{"compound": "InAlO3 (indium aluminum oxide)", "space_group": "#221", "method": "optB86b-vdW", "formation energy [eV per atom]": -2.1}
{"compound": "GeSi5N8", "space_group": "I-4", "system": "+3% biaxial strain in the (100) plane", "method": "r²SCAN", "lowest optical phonon at the zone centre (negative if imaginary) [cm⁻¹]": 229.6, "mean electronic relative permittivity": 4.618, "long-wavelength refractive index (mean over directions)": 2.149}
{"compound": "ZrNbN2", "space_group": "P4/mmm", "system": "+1% biaxial strain in the (001) plane", "method": "GGA-PBEsol", "density of states within about 0.2 eV of the Fermi level [states/eV per atom]": 0.445, "energy relative to the unstrained cell [meV/atom]": 4.379, "mean in-plane stress, positive in tension [GPa]": 6.386}
{"compound": "MgSn2O3", "system": "sheet, +4% uniaxial strain along a shortest lattice vector, other dimensions held", "method": "GGA-PBE", "electron affinity [eV]": 2.4}
{"compound": "CoBi2FeO6 (cobalt bismuth iron oxide)", "space_group": "#12", "method": "GGA-PBEsol", "remark": "doubtful", "magnetic moment [μB per atom]": 0.4}
{"compound": "ScGe2SbSe5", "space_group": "P3m1", "system": "+3% uniaxial strain along [1-100], other dimensions held", "method": "rev-vdW-DF2", "energy relative to the unstrained cell [meV/atom]": 4.509, "uniaxial stress, positive in tension [GPa]": 1.762}
{"compound": "SnSiGeO6", "space_group": "#1", "system": "under biaxial strain of +0.8% in the (010) plane", "method": "GGA-PBEsol", "remark": "doubtful", "hole mass (harmonic mean over directions) [m_e]": 4.059}
{"compound": "NbWTe3S", "system": "two-dimensional crystal", "method": "rev-vdW-DF2", "theoretical band gap [eV]": 0.0}
{"compound": "Ag-Cu-Sn compound Ag2CuSn", "space_group": "#31", "system": "+6.75% [001]/[100] shear strain", "method": "revPBE", "density of states within about 0.2 eV of the Fermi level [states/eV per atom]": 0.262}
{"compound": "Sr2MgWO6", "space_group": "Fm-3m", "method": "HSEsol", "theoretical smallest direct gap [eV]": 4.184, "expt.": "Sr2MgWO6 (I4/m): optical gap 3.6 eV (onset of absorption, approximate)"}
{"compound": "Ga3B2P3Sb2", "space_group": "#160", "system": "at 8 GPa", "method": "r²SCAN", "remark": "doubtful: the k-mesh, or the interpolation on it, may be too coarse", "density of states within about 0.2 eV of the Fermi level [states/eV per atom]": 0.103}
{"compound": "In-Al-Bi compound In3AlBi4", "space_group": "#156", "method": "GGA-PBEsol", "density [g/cm³]": 6.891, "mean distance to the nearest neighbour [Å]": 2.848, "lattice constant a [Å]": 4.684, "lattice constant c [Å]": 15.31, "mean distance from the Bi site to its 4 nearest neighbours [Å]": 2.870}
{"compound": "Mg2TiSiO6", "space_group": "#146", "method": "SevenNet-0+D3(BJ) (machine-learned potential)", "lowest optical phonon at the zone centre (negative if imaginary) [cm⁻¹]": 207.9}
{"compound": "TiMoN2 (titanium molybdenum nitride)", "space_group": "#166", "system": "at 6 GPa", "method": "r²SCAN", "density of states within about 0.2 eV of the Fermi level [states/eV per atom]": 0.497, "mean Fermi velocity [10⁵ m/s]": 5.620}
{"compound": "TiHf2NbO8", "space_group": "Cmm2", "method": "GGA-PBEsol", "magnetic moment [μB per atom]": 0.1}
{"compound": "Mo8CoSi2Sb4", "space_group": "I-42m", "method": "GGA-PBE", "lattice constant a [Å]": 10.06, "lattice constant c [Å]": 4.917}
{"compound": "sphalerite ZnTe", "system": "(001)-plane biaxial strain: +2.4%, cell clamped out of plane", "method": "PBE0", "theoretical smallest direct gap [eV]": 2.221, "expt.": "unstrained ZnTe (cubic, F-43m): band gap 2.26 eV (300 K)"}
{"compound": "beta-K2Hg3Ge2S8", "method": "GGA-PBE", "formation energy [eV per atom]": -0.5}
{"compound": "Al-Mn-Ag compound Al2MnAg", "space_group": "#123", "method": "GGA-PBE", "remark": "without LO-TO splitting", "highest zone-center phonon [cm⁻¹]": 313}
{"compound": "Mo2V2S7Se", "space_group": "#6", "system": "uniaxially strained by -3% along [001]", "method": "r2SCAN+rVV10", "magnetic moment [μB per atom]": 0.1}
{"compound": "ScSb3SeTe5", "space_group": "Pm", "method": "DFT-LDA", "volume [Å³ per atom]": 29}
{"compound": "PbFCl-type CaFCl", "method": "GGA-PBEsol", "static dielectric constant": 11}
{"compound": "W2C (tungsten carbide)", "space_group": "#60", "system": "uniaxially strained by +1.6% along [001]", "method": "GGA-PBEsol", "longest distance from W to its first shell of neighbours [Å]": 2.115, "mean transverse strain [%]": -0.455}
{"compound": "SiC", "space_group": "#187", "method": "DFT-LDA", "bulk modulus [GPa]": 207, "expt.": "SiC (phase not stated): bulk modulus 214 GPa (polycrystal, ultrasonic)"}
{"compound": "TlVC2 (thallium vanadium carbide)", "space_group": "#160", "method": "PET-OMat-S (machine-learned potential)", "shear modulus (Hill average) [GPa]": 43.50, "Young's modulus (Hill average) [GPa]": 115.7, "elastic constant C11 [GPa]": 182.8, "elastic constant C12 [GPa]": 111.3, "elastic constant C13 [GPa]": 56.02, "elastic constant C33 [GPa]": 212.1}
{"compound": "GaAlSb2 (gallium aluminum antimonide)", "space_group": "#115", "method": "PET-OMAD-S (machine-learned potential)", "volume [Å³ per atom]": 29}
{"compound": "In2Ga2SSe3", "space_group": "P3m1", "system": "+1% biaxial strain in the (0001) plane", "method": "PBE0@PBE", "theoretical smallest direct gap [eV]": 1.369}
{"compound": "ZrTiSi2 (zirconium titanium silicide)", "space_group": "#59", "system": "at 8 GPa", "method": "GGA-PBEsol", "lattice constant a [Å]": 3.629, "lattice constant b [Å]": 7.338, "lattice constant c [Å]": 4.602, "density [g/cm³]": 5.292, "mean distance to the nearest neighbour [Å]": 2.571, "shortest distance from Zr to its first shell of neighbours [Å]": 2.694}
{"compound": "BaMgS2 (barium magnesium sulfide)", "space_group": "#166", "method": "HSE06@PBE", "theoretical smallest direct gap [eV]": 3.664}
{"compound": "GeSi11", "space_group": "P3m1", "method": "GFN1-xTB (tight binding)", "shear modulus (Hill average) [GPa]": 45.57, "Young's modulus (Hill average) [GPa]": 115.6, "elastic constant C11 [GPa]": 150.7, "elastic constant C12 [GPa]": 53.07, "elastic constant C13 [GPa]": 45.33}
{"compound": "Ga3In2P5 (gallium indium phosphide)", "space_group": "#160", "method": "PET-OMAD-S (machine-learned potential)", "formation energy [eV per atom]": -0.3}
{"compound": "Fe-Ga compound Fe3Ga", "space_group": "#225", "system": "in the unit cell of Fe3Si", "method": "GGA-PBE", "magnetic moment [μB per atom]": 1.4}